compound	case	theory	remark	result
WS2	sulfur recoil atom, 2H stacking, 3 W nearest neighbours, 0 K, 150-atom cell with r2SCAN+rVV10 lattice parameters, initial velocity roughly 3° from [0001], at 47° to a bond, line of flight passing 0.2 Å from the S atom 3.1 Å ahead, individual trajectory for a 35.7 eV recoil	RPBE on r2SCAN geometries	not checked against measurements	energy stored in the relaxed damage 6.38 eV
Sb2Te3	recoiling Te atom, tetradymite structure, bonded to 6 Sb, 140-atom cell at 0 K, at r2SCAN+rVV10's lattice, kicked about 3° off the line of one of its bonds, towards that neighbour, 3° from pointing at a bonded neighbour, 132° from the c axis, on a line that passes 0.2 Å from the Sb atom 3.2 Å ahead, one trajectory after a recoil of 9.09 eV	r²SCAN	not checked against measurements	energy stored in the relaxed damage 1.10 eV
InGaAs2	arsenic recoil atom, zinc blende with CuAu ordering, recoil atom bonded to 2 Ga and 2 In, 144-atom cell, T = 0 K, recoil about 3° off [111], 70° away from the closest nearest-neighbour bond direction, passing 2.2 Å from the As atom 3.3 Å ahead	r2SCAN molecular dynamics	not checked against measurements	energy stored in the relaxed damage (after a recoil of 9.95 eV) 5.49 eV
WSe2	selenium recoil atom, 2H, 3-fold W-coordinated PKA, 150 atoms, T = 0 K, r2SCAN+rVV10 lattice constants, PKA direction [0.7 0.3 -1 0.48] at 31° to a bond, impact parameter 0.9 Å on the Se atom 4.6 Å ahead	r2SCAN molecular dynamics	not checked against measurements	energy stored in the relaxed damage (after a recoil of 67.5 eV) 6.84 eV; energy stored in the relaxed damage (after a recoil of 74 eV) 6.88 eV